Computed values

formula & symmetry & system & measured & functional & remark & result \\
\hline
orthorhombic Sb$_{2}$GaPAs$_{2}$ & Immm & at 2 GPa & - & DFT-PBEsol & - & D(E) averaged from about 0.2 eV below to about 0.2 eV above E$_{F}$ 0.378 states/eV per atom \\
hexagonal HfVN$_{2}$ (hafnium vanadium nitride) & P$\bar{6}$m2 & on the lattice of HfTaN2 & - & TPSS & - & D(E) averaged from about 0.2 eV below to about 0.2 eV above E$_{F}$ 0.483 states/eV per atom; average v$_{F}$ 2.878 10⁵ m/s \\
tetragonal intermetallic MnFeNi$_{6}$ & P4/mmm & - & - & DFT-PBEsol & - & D(E) averaged from about 0.2 eV below to about 0.2 eV above E$_{F}$ 0.741 states/eV per atom; near-E$_{F}$ spin polarization -37.65 %; maximum local spin moment 3.200 Bohr magnetons \\
TiMoSi2 & Pmm2 & - & - & DFT-PBEsol & - & D(E) averaged from about 0.2 eV below to about 0.2 eV above E$_{F}$ 0.462 states/eV per atom; average v$_{F}$ 5.138 10⁵ m/s \\
InGaN2 & P4/mmm & at 5 GPa & - & DFT-PBEsol & doubtful & D(E) averaged from about 0.2 eV below to about 0.2 eV above E$_{F}$ 0.095 states/eV per atom \\
Ge2WCrTe6 & - & sheet, +4.8% biaxial strain in its plane & - & DFT-PBEsol & doubtful & D(E) averaged from about 0.2 eV below to about 0.2 eV above E$_{F}$ 0.399 states/eV per atom; strain energy 11.08 meV atom⁻¹ \\
cubic intermetallic RhCo & Pm$\bar{3}$m & - & - & DFT-PBEsol & - & D(E) averaged from about 0.2 eV below to about 0.2 eV above E$_{F}$ 1.616 states/eV per atom; average v$_{F}$ 2.837 10⁵ m/s; near-E$_{F}$ spin polarization -68.95 %; maximum local spin moment 2.052 Bohr magnetons \\
CoAl & Pm-3m & on the lattice of RuAl & unstrained CoAl (B2, Pm-3m): Young's modulus = 294 GPa & DFT-PBEsol & - & D(E) averaged from about 0.2 eV below to about 0.2 eV above E$_{F}$ 0.562 states/eV per atom; average v$_{F}$ 2.461 10⁵ m/s; modulus of rigidity (Hill average) 69.28 GPa; E$_{VRH}$ 166.0 GPa; elastic constant C$_{11}$ 154.2 GPa; elastic constant C$_{12}$ 60.41 GPa \\
trigonal WZrSe$_{4}$ (tungsten zirconium selenide) & P3m1 & on the lattice of WPtSe4 & - & r2SCAN+rVV10 & - & D(E) averaged from about 0.2 eV below to about 0.2 eV above E$_{F}$ 0.311 states/eV per atom \\
B1 zirconium nitride & - & +3% biaxial strain in the (001) plane, other dimensions held & - & RPBE & - & D(E) averaged from about 0.2 eV below to about 0.2 eV above E$_{F}$ 0.370 states/eV per atom; average v$_{F}$ 9.242 10⁵ m/s; strain energy 37.68 meV atom⁻¹; half-trace of the in-plane stress tensor (compression negative) 14.89 GPa \\
NbP & P-6m2 & -0.75% biaxial strain in the (0001) plane & - & WC & - & D(E) averaged from about 0.2 eV below to about 0.2 eV above E$_{F}$ 0.236 states/eV per atom; average v$_{F}$ 3.081 10⁵ m/s \\
V4ZrN5 & R-3m & - & - & DFT-PBEsol & - & D(E) averaged from about 0.2 eV below to about 0.2 eV above E$_{F}$ 0.698 states/eV per atom \\
NiAuIn & P3m1 & - & - & DFT-PBE & - & D(E) averaged from about 0.2 eV below to about 0.2 eV above E$_{F}$ 0.512 states/eV per atom \\
tetragonal HfNbCN & P4/mmm & +1.5% biaxial strain in the (001) plane, other dimensions held & - & DFT-PBEsol & - & D(E) averaged from about 0.2 eV below to about 0.2 eV above E$_{F}$ 0.357 states/eV per atom; average v$_{F}$ 7.920 10⁵ m/s; strain energy 11.73 meV atom⁻¹; half-trace of the in-plane stress tensor (compression negative) 10.95 GPa \\
monoclinic NiPdSi$_{2}$ (nickel palladium silicide) & P2$_{1}$/m & - & - & LDA (VWN) & - & D(E) averaged from about 0.2 eV below to about 0.2 eV above E$_{F}$ 0.354 states/eV per atom \\
TaPtGe & P4/nmm & at 4 GPa & - & DFT-PBEsol & - & D(E) averaged from about 0.2 eV below to about 0.2 eV above E$_{F}$ 0.660 states/eV per atom \\
orthorhombic TaSi (tantalum silicide) & Cmmm & - & - & DFT (LDA) & - & D(E) averaged from about 0.2 eV below to about 0.2 eV above E$_{F}$ 0.413 states/eV per atom; average v$_{F}$ 8.339 10⁵ m/s \\
AlRuO3 & Pm-3m & - & - & revPBE & not the ground state; doubtful & D(E) averaged from about 0.2 eV below to about 0.2 eV above E$_{F}$ 0.385 states/eV per atom; maximum local spin moment 3.433 Bohr magnetons \\
rhombohedral intermetallic Mo$_{3}$Fe$_{3}$In$_{2}$ & R$\bar{3}$m & - & - & PW91 & - & D(E) averaged from about 0.2 eV below to about 0.2 eV above E$_{F}$ 0.975 states/eV per atom; near-E$_{F}$ spin polarization 2.30 %; maximum local spin moment 2.081 Bohr magnetons \\
hexagonal diplatinum silicide & - & - & - & r2SCAN+SOC & - & D(E) averaged from about 0.2 eV below to about 0.2 eV above E$_{F}$ 0.201 states/eV per atom \\
tetragonal intermetallic CoNi$_{2}$Sn$_{6}$ & I4/mmm & - & - & PW91 & - & D(E) averaged from about 0.2 eV below to about 0.2 eV above E$_{F}$ 0.440 states/eV per atom \\
Mo3C2 & P63/mmc & on the lattice of Ti3C2 & - & LAK & - & D(E) averaged from about 0.2 eV below to about 0.2 eV above E$_{F}$ 0.588 states/eV per atom \\
In2CuSn & Pm & - & - & DFT (LDA) & - & D(E) averaged from about 0.2 eV below to about 0.2 eV above E$_{F}$ 0.368 states/eV per atom; average v$_{F}$ 8.854 10⁵ m/s \\
tetragonal intermetallic Fe$_{2}$PtPd & I4/mmm & - & - & DFT (LDA) & - & D(E) averaged from about 0.2 eV below to about 0.2 eV above E$_{F}$ 0.655 states/eV per atom; average v$_{F}$ 4.389 10⁵ m/s; near-E$_{F}$ spin polarization -43.81 %; maximum local spin moment 2.864 Bohr magnetons \\